DFT results

When solid Pd(C11H11N2)(hfac) (C11H11N2 has SMILES Cc1cc(C)c(-c2ccccn2)[n-]1) (molecular crystal, space group P21/c, 4 formula units per primitive cell, an ordered model of a disordered crystal) is calculated with rev-vdW-DF2, the mean distance between bonded palladium and oxygen atoms is 2.025 Å, the mean distance between bonded palladium and nitrogen atoms is 1.993 Å, the min. intermol. H-H dist. is 2.18 Å, the shortest intermolecular F···H distance is 2.46 Å, the shortest intermolecular F···C distance is 3.12 Å and the shortest intermolecular Pd···C distance is 3.32 Å.